Computed values

With PBEsol on HSE06 geometries, we obtain for a Rh_Si center in β-trisilicon tetranitride (charge 0, spin 1/2, about Cs symmetry) a combined contribution of all nitrogen atoms to the net spin magnetisation of 0.43 electrons, a combined contribution of all rhodium atoms to the net spin magnetisation of 0.51 electrons and a combined contribution of all silicon atoms to the net spin magnetisation of 0.06 electrons.